Simulation summary

| crystal | system | method | remark | reorganisation energy λ for q = -2, starting at the q = -1 equilibrium geometry [eV] |
|---|---|---|---|---|
| baddeleyite-type hafnia | substitutional Cr on the Hf site, net spin moment: 3 μB for charge -1, 4 μB for charge -2 | r2SCAN | from an extrapolated curve; such values missed their lab check | 1.12 |